bare NiSi(010), in the setting Pnma, whose b is the shortest axis, surface Si atom (bonded to 4 Ni and Si, and to C of the adsorbate; 0.1 Å above the adsorbate-free surface's top heavy atom) beside intact adsorbed Pt(MeCp)Me3, coverage 0.89 per nm² | r²SCAN+rVV10 (remark: the thin slab distorts; the surface is metastable, as it has a lower form; partly dissociated, with a bond stretched by over 18%; at best metastable, as a reacted form is lower) | shortest bond length Si-Ni: 2.26 Å | longest bond length Si-Ni: 2.45 Å | bond length Si-Si: 2.47 Å | bond length Si-C (to the adsorbate): 1.97 Å